First-principles data

hybrid DFT (HSE06) gives the (110) surface plane of Mg2ZnS2Se (Cmc2_1, No. 36) (film thickness 6.0 Å) a calculated energy gap of 4.00 eV. DFT-PBEsol gives CsRbCdPb (Ama2, No. 40) a volume of 43.5 Å^3/atom. hybrid DFT (HSE06) predicts that the (11-20) surface plane of LiBaP (P-6m2, No. 187) (film thickness 17.5 Å) has an ionisation energy of 3.00 eV. DFT-PBEsol gives NiSb7Te6 (Cm, No. 8) (distant dopant pair) (remark: doubtful) a pair interaction energy (negative = attractive) of -0.493 eV. hybrid DFT (HSE06) predicts that the (11-20) surface plane of Sc2SbS (R3m, No. 160) (film thickness 3.7 Å) (remark: doubtful: it includes the strain energy of another functional's geometry) has a surface formation energy of 0.75 J m⁻². DFT-PBEsol gives the (100) surface plane of PrFeSi (P4/nmm, No. 129) (film thickness 4.0 Å) (remark: doubtful) a mean nearest-neighbor separation of 2.159 Å, a height difference between the highest and lowest nuclei in the film of 2.122 Å and a min. internuclear distance of 2.107 Å. r2SCAN+rVV10 gives a neutral Fe vacancy (site 1 of 3) in Fe3Co (P4/nmm) (32-atom cell, Co-rich) (remark: doubtful: it includes the strain energy of another functional's geometry) a formation energy E_f of 2.16 eV. DFT (LDA) predicts that the (11-20) surface of Ag3Cu2Al2 (R3m) (4.2 Å film) has a DOS within ~0.2 eV of EF of 0.473 states/eV per atom.